First-principles data

compound  space group  case  method  remark  result
Be17Zr2  R-3m  Ti substituting for Zr, 1 in 4  PET-MAD-S 1.6 (machine-learned potential)  -  substitution energy 0.51 eV
HOSeY(100) surface  P2₁/m  15.4 Å film  r²SCAN  -  valence band maximum below the vacuum level 5.45 eV
Al3PAs2  C2/m  -  GGA-PBEsol  -  atomic volume 17.3 Å³/atom
IrLi₈O₆  R3̄  substitutional P on the O site, 16.7% P  rev-vdW-DF2  -  electronic DOS in a window of about ±0.4 eV centered on the Fermi energy 0.244 states/eV per atom; spin polarization ratio near the Fermi energy -2.79 %; net spin magnetic moment per cell 1.729 μ_B; max. atomic spin moment ms 0.521 μ_B
Cl₆InLi₂Rb(112̄0) surface  R3̄  12.7 Å film  GGA-PBEsol  -  electron affinity χ 3.98 eV
Ba2CaCu2ZnO6  P4/mmm  (101) surface, 3.7 Å film  SevenNet-l3i5 (machine-learned potential)  -  surface energy 0.56 J/m^2
HfN₂Nb(100) surface  Pbcm  12.2 Å film  r²SCAN  -  electronic DOS in a window of about ±0.2 eV centered on the Fermi energy 0.427 states/eV per atom
Sc3In7  P-1  Hf substituting for Sc (next to 10 In and 2 Sc), 1 in 9  HSE  -  substitution energy 0.67 eV
Ag₃Pd₃Pt₂  Amm2  -  r²SCAN  -  mass density 13.62 g/cm³; mean nearest-neighbor separation 2.755 angstrom; length of lattice vector a 2.786 angstrom; cell length b 15.90 angstrom; unit-cell edge length c 5.688 angstrom; mean Pt–neighbor distance (12 nearest neighbors) 2.806 angstrom
copper molybdate (CuMoO₄)  Cmcm  (110) surface, 14.4 Å film  HSE  -  max. atomic spin moment ms 0.995 μ_B
BrRhTe  P3m1  ultrathin sheet, 4 layers  r2SCAN+D3(BJ)  -  calculated VBM–CBM gap 0.00 eV
Co₃Ge₂Sn  P6/mmm  neutral Co antisite on the Sn site, 36-atom cell, from the pure elements  PET-OMat-S (machine-learned potential)  -  formation energy E_f 2.01 eV
GeInMg₂Sr(100) surface  I4mm  9.1 Å film  r²SCAN  -  mean nearest-neighbor separation 2.833 angstrom; distance between the top and bottom atomic planes of the slab 6.998 angstrom; shortest interatomic contact 2.601 angstrom
Ir₃O₈Ru  Immm  neutral O self-interstitial, 24-atom cell  r²SCAN  -  electronic DOS in a window of about ±0.4 eV centered on the Fermi energy 0.473 states/eV per atom
Fe₃InIr₄O₁₄  R3̄m  -  r²SCAN  not the ground state; doubtful  electronic DOS in a window of about ±0.4 eV centered on the Fermi energy 0.437 states/eV per atom; spin polarization ratio near the Fermi energy 35.19 %; G_Hill 85.81 GPa; Young's modulus (Voigt–Reuss–Hill average) 227.2 GPa; max. atomic spin moment ms 3.984 μ_B; VRH Poisson's ratio 0.324
Cd3HgSe2Te2  Amm2  P substituting for Te, 1 in 8  HSE  -  calculated width of the largest electronic gap close to EF 0.818 eV; calculated ε(lowest unoccupied) − ε(highest occupied) 0.000 eV